Simulation summary

When a Se-for-O substitution (Se<sub>O</sub>) in indium gallium zinc oxide (InGaZnO<sub>4</sub>) (P2/m) (Ga and Zn ordered in rows, charge +2, on the O site with 2 Ga at 1.90 Å and 2 Zn at 1.99 to 2.34 Å, atom: Zn with 3 O at 1.84 to 2.01 Å and 1 Se at 2.32 Å, 2.3 Å from the defect) is calculated with r²SCAN ΔSCF (remark: such values missed their lab check, which had only other elements), the ΔBE(Zn 2p) vs. defect-free bulk is 1.22 eV, the initial-state term of ΔE<sub>B</sub>(Zn 2p) (defective minus perfect crystal) is 1.87 eV and the screening contribution to the Zn 2p binding-energy shift with respect to the pristine crystal is -0.65 eV.